Task: estimate the PBEsol ΔSCF on r²SCAN+rVV10 geometries result for a Sb atom (in H2Sb; bonded to 2 H, and to 3 Cu of the surface) of reacted SbH3 (split into H2Sb (on Cu) and H (on Cu)) on bare Cu(111) surface (coverage 1.14 per nm²) (remark: not checked against measurements; other products may be lower).
Answer: work-function-corrected Sb 3d5/2 binding energy shift vs. Sb with 3 bonded H neighbours in SbH3 vapour (Φ of the adsorbate-free surface added) -2.46 eV